| formula | symmetry | method | energy of formation [eV per atom] |
|---|---|---|---|
| FeZrSbO6 | P312 | r2SCAN | -2.3 |
| Pr4Pt3Te | P6_3/mmc | r2SCAN+rVV10 | -1.2 |
| K2NdAs5O15 | Cc | r2SCAN | -1.7 |
| Sc3CuGa3 | C2/m | r2SCAN | -0.6 |
| Sr5Si7 | P2_1/m | r2SCAN+rVV10 | -0.5 |
| MgV5O10 | P1 | r2SCAN+U | -2.5 |
| ScPtZn | Cmcm | r2SCAN | -1.0 |
| TaW3 | Immm | r2SCAN | -0.1 |